First-principles data

At the PBEsol level, ordered InP$_{0.5}$As$_{0.5}$ (I$\bar{4}$2d) shows a V/N of 26.7 Å³/atom.